DFT results

* LaCuOS (space group P4/nmm), (102) surface: r2SCAN surface energy 0.7 J/m2